Calculated properties

Within PBEsol ΔSCF on r2SCAN+rVV10 geometries, a surface O atom (bonded to H and Si, and to Ge of the adsorbate; donating an H bond to O; level with the adsorbate-free surface's top heavy atom) beside intact adsorbed GeCl2 on (101) surface of α-cristobalite SiO2 with a single-silanol density of 4.9 nm⁻² (surface concentration Γ = 0.61 nm⁻²) (remark: its lab check passed, but had no case like this) is found to have an O 1s binding energy (referenced to the vacuum level of the adsorbate-free surface, calibrated to one measured line) of 539.19 eV and an O 1s binding energy shift relative to the substrate peak of 1.25 eV.